DFT results

Calculations on InGaAlSb3 (P3m1) (uniaxial ε_[11-20] = +3.6%, ε⊥ = 0) with PBEsol yield a strain energy per atom of 9.610 meV atom⁻¹ and a stress along the uniaxial loading direction (positive for tension) of 2.806 GPa.
Calculations on SnGe (R-3m) (+1% biaxial strain in the (0001) plane) with PET-MAD-S 1.6 (machine-learned potential) yield a strain energy per atom of 1.431 meV atom⁻¹ and an average in-plane stress (tensile positive) of 0.799 GPa.
Calculations on SnSi7 (R3m) (+2% (0001) biaxial strain) with PBE yield a strain energy per atom of 9.244 meV atom⁻¹ and an average in-plane stress (tensile positive) of 3.319 GPa.
Calculations on YLiSi (P-62m) (-3.6% (0001) biaxial strain) with PBEsol yield a strain energy per atom of 19.91 meV atom⁻¹ and an average in-plane stress (tensile positive) of -4.670 GPa.
With r2SCAN, we obtain for Sb4Se3SI4 (Pm) (uniaxial [100] strain of +2%) (remark: doubtful: it includes the strain energy of another functional's geometry) a strain energy per atom of -3.973 meV atom⁻¹.
With PET-OMat-S (machine-learned potential), we obtain for BaSrTi2O6 (P4/mmm) (uniaxial ε_[001] = +3%, ε⊥ = 0) a strain energy per atom of 9.277 meV atom⁻¹ and a stress along the uniaxial loading direction (positive for tension) of 7.402 GPa.
With vdW-DF2, we obtain for CdHgBe3Se5 (Imm2) (+2.4% uniaxial strain along [100], other dimensions held) (remark: doubtful: it includes the strain energy of another functional's geometry) a strain energy per atom of -5.383 meV atom⁻¹.
With PBEsol, we obtain for ScInGa2O6 (R3) (-0.75% (0001) biaxial strain) a strain energy per atom of 1.621 meV atom⁻¹ and an average in-plane stress (tensile positive) of -2.967 GPa.
Calculations on TbCoGa5 (P4/mmm) (+2.4% (100) biaxial strain) with PET-OMat-S (machine-learned potential) yield a strain energy per atom of 11.06 meV atom⁻¹ and an average in-plane stress (tensile positive) of 3.920 GPa.
With PET-OMAD-S (machine-learned potential), we obtain for TiNb3Al2C2 (P-3m1) (+2% (0001) biaxial strain) a strain energy per atom of 9.897 meV atom⁻¹ and an average in-plane stress (tensile positive) of 5.384 GPa.
With PBEsol, we obtain for GeSi4 (R3m) (uniaxial [0001] strain of +3%) a strain energy per atom of 9.673 meV atom⁻¹ and a stress along the uniaxial loading direction (positive for tension) of 5.002 GPa.
With PBE, we obtain for Pb2ZrTiO6 (Pmm2) (uniaxial [001] strain of -1%) a strain energy per atom of 0.185 meV atom⁻¹ and a stress along the uniaxial loading direction (positive for tension) of -0.219 GPa.
Calculations on cubic BaTiO3 (+0.8% (001) biaxial strain) with revPBE yield a strain energy per atom of 1.505 meV atom⁻¹ and an average in-plane stress (tensile positive) of 2.267 GPa.
With PET-MAD-S 1.6 (machine-learned potential), we obtain for CuGaPCl (R3m) (uniaxial [0001] strain of +4.5%) a strain energy per atom of 12.64 meV atom⁻¹ and a stress along the uniaxial loading direction (positive for tension) of 4.487 GPa.
With MACE-MPA-0 (machine-learned potential), we obtain for TaNb2N3 (P-6m2) (uniaxial [11-20] strain of -1%) a strain energy per atom of 1.785 meV atom⁻¹ and a stress along the uniaxial loading direction (positive for tension) of -5.225 GPa.
With SevenNet-l3i5 (machine-learned potential), we obtain for Cd5S2SeTe2 (I-4m2) (+1.2% uniaxial strain along [001]) a strain energy per atom of 0.307 meV atom⁻¹ and a stress along the uniaxial loading direction (positive for tension) of 0.271 GPa.